First-principles data

With DFT-LDA, we obtain for the (11-20) surface of Al2PAs (space group P-6m2) (9.1 Å film) an E_vac − E_CBM of 4.28 eV.
With r²SCAN, we obtain for IrSn3Pb (space group Aem2) an enthalpy of formation of -0.09 eV atom⁻¹.
With MACE-MPA-0 (machine-learned potential), we obtain for the (100) surface of Ta5Co (space group C2/m) (14.4 Å thick film) a surface energy per unit area of 2.65 J/m^2.
Calculations on TaMn4Ru (space group F-43m) with TPSS (remark: doubtful: the average over energy may be far from the value at the Fermi level itself, and can even change the other way) yield a N(E) within ~0.4 eV of EF of 1.219 states/eV per atom.